Simulation summary

Calculations on Cu/Cu(111), single adatom at an A-type step with alternating Cu and Bi edge atoms with transition-state theory on r2SCAN+rVV10 (remark: this method missed its lab check on barriers; the adatom is metastable, as it's lower once it enters or rearranges the surface; the added element's arrangement is assumed) yield a hopping rate per path for step descent at 25 °C of 0.00061 s⁻¹, a hopping rate per path for step descent at 100 °C of 0.90 s⁻¹, a hopping rate per path for step descent at 250 °C of 3700 s⁻¹ and a hopping rate per path for step descent at 400 °C of 370000 s⁻¹.
Calculations on Rh/Rh(111), single adatom at an A-type step with alternating Rh and In edge atoms with transition-state theory on RPBE with PBEsol's prefactor (remark: the same calculation in r2SCAN+rVV10 missed its lab check on barriers; the added element's arrangement is assumed) yield a hopping rate per path for step descent at 25 °C of 0.043 s⁻¹, a hopping rate per path for step descent at 100 °C of 23 s⁻¹, a hopping rate per path for step descent at 250 °C of 31000 s⁻¹ and a hopping rate per path for step descent at 400 °C of 1.7e+06 s⁻¹.
Calculations on a lone iridium adatom at a B step on Ir(111) whose edge has antimony in every second site with transition-state theory on RPBE with r2SCAN+rVV10's prefactor (remark: the same calculation in r2SCAN+rVV10 missed its lab check on barriers; the adatom is metastable, as it's lower once it enters or rearranges the surface; the added element's arrangement is assumed) yield a hopping rate per path for step descent at 25 °C of 0.00012 s⁻¹, a hopping rate per path for step descent at 100 °C of 0.20 s⁻¹, a hopping rate per path for step descent at 250 °C of 1000 s⁻¹ and a hopping rate per path for step descent at 400 °C of 110000 s⁻¹.
With transition-state theory on RPBE with PBEsol's prefactor, we obtain for a single Ru adatom at an A step (with a square microfacet), with Ti in every third site of its edge, of Ru(0001) (remark: the same calculation in r2SCAN+rVV10 missed its lab check on barriers; the adatom is metastable, as it's lower once it enters or rearranges the surface; the added element's arrangement is assumed) a hopping rate per path for step descent at 25 °C of 2.1e-05 s⁻¹, a hopping rate per path for step descent at 100 °C of 0.061 s⁻¹, a hopping rate per path for step descent at 250 °C of 540 s⁻¹ and a hopping rate per path for step descent at 400 °C of 83000 s⁻¹.
Calculations on an isolated W adatom at a close-packed step edge of Mo(110) with transition-state theory on r2SCAN+rVV10 (remark: this method missed its lab check on barriers; the slab's magnetism may be an artefact) yield a hopping rate per path for step descent at 25 °C of 2.8e-20 s⁻¹, a hopping rate per path for step descent at 100 °C of 7e-14 s⁻¹, a hopping rate per path for step descent at 250 °C of 1.4e-06 s⁻¹ and a hopping rate per path for step descent at 400 °C of 0.015 s⁻¹.